Q: What does PBE0-D3(BJ)/SMD//B3LYP-D4 give for the aqueous-phase scission of the Si-C linkage by OH⁻ in the SiF3-CH3 cluster representing an organosilicate low-κ dielectric (2 additional explicit water molecules, 1 M etchant, associative mechanism) (remark: this method missed its lab check)?
A: The Gibbs free energy of activation ΔG‡ at 25 °C for the greatest climb from the reactants or any previously reached minimum is 138.4 kJ mol⁻¹ and the base-10 logarithm of the per-bond Eyring rate in s⁻¹ at 25 °C and an etchant concentration of 1 mol L⁻¹ is -11.5.

Task: estimate the DD-PBE0 + transition-state theory with r2SCAN prefactors result for O vacancy in amorphous Ga–Zn–O with a cation ratio Ga:Zn of 5:1 (simulation cell of 174 atoms, sample ID 6) (remark: a learned potential made the glass; not checked against measurements).
Answer: activation energy for defect diffusion (charge +2, 100–400 °C) 1.97 eV and log10 D0 (cm²/s), q = +2, 100–400 °C 0.1

Task: estimate the LAK + Landauer transport result for the Σ5 (310)[001] symmetric tilt grain boundary in L12 Al3Sc (remark: the same calculation in r2SCAN missed its lab check on pure metals' clean boundaries).
Answer: RA product 1.81 fΩ m², average probability of electron reflection 51.1 % and Landauer conductance divided by cross-sectional area 0.2823 ×10¹⁵ S/m²

Q: What does ωB97X-D3(BJ) give for gaseous InH2Cl⁻ (doublet, anion of: chlorodihydridoindium)?
A: The harmonic vibrational wavenumber (mode 1 of 6, in increasing order) is 259 cm-1, the harmonic vibrational wavenumber (mode 2 of 6, in increasing order) is 417 cm-1, the harmonic vibrational wavenumber (mode 3 of 6, in increasing order) is 508 cm-1, the harmonic vibrational wavenumber (mode 4 of 6, in increasing order) is 604 cm-1, the harmonic vibrational wavenumber (mode 5 of 6, in increasing order) is 1579 cm-1 and the harmonic vibrational wavenumber (mode 6 of 6, in increasing order) is 1584 cm-1.

Task: estimate the DFT-PBEsol result for polar orthorhombic HfO2 (space group 29) with a cation-site Ti fraction of 18.8% (no applied stress, random alloy modelled by one Hf26Ti6O64 SQS, single-domain, axis convention: 1 the longest axis, 3 parallel to P on the fluorite-referenced branch) (remark: not checked against measurements).
Answer: elastic constant C44 81 GPa, elastic constant C55 69 GPa and elastic constant C66 120 GPa

Task: estimate the DFT-HSE06 result for the complex formed by a vacant In site and Si incorporated on the Ga sublattice in CuAu-I ordered As2GaIn (alloy with ordered site occupancies, energetically preferred defect structure taken separately for each charge) (remark: not checked against measurements).
Answer: minimum principal component of the elastic dipole tensor for q = 0 (positive = expansive) -14.8 eV, intermediate principal elastic dipole component, charge 0 (sign convention: positive = expansive) -12.2 eV and largest eigenvalue of the defect force-dipole tensor at charge 0 (positive when the defect expands the lattice) -5.3 eV

Task: estimate the optB88-vdW//rev-vdW-DF2 result for cyclo[CH2CH2CH2CH2CH2CH]* → cyclo[CH2CH2CH2CH2CHCH]* + H* on Ru(10-11) (remark: the same calculation in rev-vdW-DF2 missed its lab check).
Answer: barrier height from the adsorbed reactant to the transition state 0.35 eV

Q: What does LAK on r2SCAN geometries give for an In atom (bonded to 4 O at 2.04 to 2.13 Å) in amorphous In-Ga-Zn-O (In:Ga:Zn = 4:1:1) (undefected host, quenched structure no. 1) (remark: such values missed their lab check, which had only other elements; a learned potential made the glass)?
A: The indium-115 quadrupolar coupling C_Q is -253 MHz.

Task: estimate the B2GP-PLYP-D3(BJ)//ωB97X-D3(BJ) result for the dipolar dissociation (DD) channel e⁻ + WF3Cl → F⁻ + [WF2Cl]⁺ + e⁻ (gas phase) (remark: not checked against measurements; a ground state's spin is unsure).
Answer: thermodynamic energy threshold E_thr at 0 K 10.15 eV

Task: estimate the r2SCAN+rVV10 result for CF4 on θ = 0.5 ML O (threefold hollows, 2×1) on Mo(110) (molecular adsorption, coverage 0.89 nm⁻²) (remark: not checked against measurements).
Answer: adsorbate binding energy Eb (more negative = stronger binding) -0.27 eV

Q: What does PBE0-D3(BJ)//ωB97X-D3(BJ) give for the gas-phase dissociative electron attachment e⁻ + OsO2Cl → OsOCl⁻ + O (remark: not checked against measurements)?
A: The thermodynamic energy threshold E_thr at 0 K is 3.70 eV.

Q: What does scalar-relativistic ωB97M-V give for a two-atom system of uncharged Co and Ru in free space (lowest potential curve found, separated-atom asymptote set to zero) (remark: not checked against measurements)?
A: The E_int at R = 1.3 Å is 21.16 eV, the E_int at R = 1.4 Å is 12.06 eV, the E_int at R = 1.5 Å is 6.771 eV, the E_int at R = 1.6 Å is 3.629 eV, the E_int at R = 1.8 Å is 0.006 eV and the E_int at R = 2 Å is -1.227 eV.